Computed values

At the r2SCAN meta-GGA level, ScAu6Zn (C2/m) (C2/m order) (remark: doubtful: it includes the strain energy of another functional's geometry) shows a total-energy difference E − E(ordered P4/mmm) of 2.398 meV per atom.
According to N12, V3MoC4 (I4/mmm) (remark: doubtful: it includes the strain energy of another functional's geometry) has a total-energy difference E − E(ordered P4/mmm) of -8.189 meV per atom.
At the OFR2 level, ordered In0.5Ga0.5As (R-3m) (remark: doubtful: it includes the strain energy of another functional's geometry) shows a total-energy difference E − E(ordered P4/mmm) of -30.55 meV per atom.
At the rSCAN level, Ti3Ru2Ir (I4/mmm) (I4/mmm order with 67% unlike pairs) (remark: doubtful: it includes the strain energy of another functional's geometry) shows a total-energy difference E − E(ordered P4/mmm) of -7.680 meV per atom.
At the HISS level, ZrPd6Ga (Cmmm) (Cmmm order) (remark: doubtful: it includes the strain energy of another functional's geometry) shows a total-energy difference E − E(ordered P4/mmm) of 30.76 meV per atom.
At the r2SCAN meta-GGA level, Co2NiIn3 (I4/mmm) (I4/mmm order with 67% unlike pairs) (remark: doubtful: it includes the strain energy of another functional's geometry) shows a total-energy difference E − E(ordered P4/mmm) of -9.104 meV per atom.
According to DFT (PBEsol), La2AsN (R-3m) has a total-energy difference E − E(ordered P4/mmm) of -237.1 meV per atom.
According to r2SCAN meta-GGA, RuRh2In3 (I4/mmm) (I4/mmm order with 56% unlike pairs) has a total-energy difference E − E(ordered P4/mmm) of -10.60 meV per atom.
According to r2SCAN meta-GGA, Mn2CoPd9 (I4/mmm) (I4/mmm order with 56% unlike pairs) (remark: doubtful: it includes the strain energy of another functional's geometry) has a total-energy difference E − E(ordered P4/mmm) of -3.210 meV per atom.
According to BEEF-vdW, Rh4AuMg3 (I4/mmm) (remark: doubtful: it includes the strain energy of another functional's geometry) has a total-energy difference E − E(ordered P4/mmm) of -21.50 meV per atom.
At the r2SCAN meta-GGA level, ordered ScAs0.5Sb0.5 (Fd-3m) shows a total-energy difference E − E(ordered P4/mmm) of -47.54 meV per atom.
At the vdW-DF-C09 level, CdHgSe2 (Fd-3m) (remark: doubtful: it includes the strain energy of another functional's geometry) shows a total-energy difference E − E(ordered P4/mmm) of 10.39 meV per atom.